Calculations on tetragonal Cd4AsSe2I (100) (No. 121) (6.2 Å slab) with r2SCAN yield an ionization energy of 5.64 eV.
With optB88-vdW, we obtain for tetragonal CsTl2NbTe4 (100) (No. 121) (8.2 Å slab) an ionization energy of 5.37 eV.
Calculations on the (110) surface of Sc2InAlN4 (P4mm) (4.5 Å film) with r2SCAN yield an ionization energy of 4.05 eV.
With PBEsol, we obtain for the (001) surface of cotunnite PbCl2 (Pnma) (10.0 Å film) an ionization energy of 7.06 eV.
With PBEsol, we obtain for hexagonal SrHOI (11-20) (No. 186) (6.3 Å slab) an ionization energy of 5.82 eV.
With r2SCAN, we obtain for rhombohedral YScAl2N4 (11-20) (No. 160) (4.7 Å slab) an ionization energy of 3.82 eV.
Calculations on tetragonal Pb2CdSnTe4 (110) (No. 99) (12.6 Å slab) with HSE06 yield an ionization energy of 4.45 eV.
Calculations on monoclinic Cs2Li3At5 (010) (No. 12) (7.2 Å slab) with HSE06 yield an ionization energy of 5.61 eV.
Calculations on the (001) surface of Bi3GaO6 (P21/c) (16.2 Å film) with HISS+SOC (remark: doubtful: the cells may differ in a second way, such as a distortion that only some of them made, so their differences needn't come from the stated change) yield an ionization energy of 5.92 eV.
Calculations on the (110) surface of Mg2SeTe (I-42d) (17.5 Å film) with HSE06 yield an ionization energy of 6.49 eV.
With r2SCAN, we obtain for a freestanding sheet of monoclinic MnNiS4 (No. 12) (1 ML) an ionization energy of 5.89 eV.
With r2SCAN, we obtain for trigonal Rb2NaRhCl6 (11-20) (No. 164) (10.4 Å slab) an ionization energy of 6.12 eV.
With HSE06+D3(BJ), we obtain for a freestanding sheet of monoclinic Hf2TiSnS8 (No. 12) (1 ML) an ionization energy of 6.99 eV.
With PBEsol+D3(BJ), we obtain for a (100) film of CsHSe (about 10 Å thick (on the ordered crystal's own axes), with Rb for the outermost Cs) an ionization energy of 3.97 eV.
Calculations on the (010) surface of Lu2S2Te (Immm) (13.1 Å film) with HISS yield an ionization energy of 6.23 eV.
With r²SCAN+D3(BJ)-ATM, we obtain for monoclinic RbHgF2Br (010) (No. 11) (9.7 Å slab) an ionization energy of 6.43 eV.